The (100) facet of tetragonal LiBeAs (P4/nmm) (7.5 Å thick layer) was studied in DFT (PBE), where its mean distance to the nearest neighbour equals 2.357 Å, its distance between the film's outermost nuclei equals 5.769 Å and its shortest distance between two atoms equals 2.193 Å.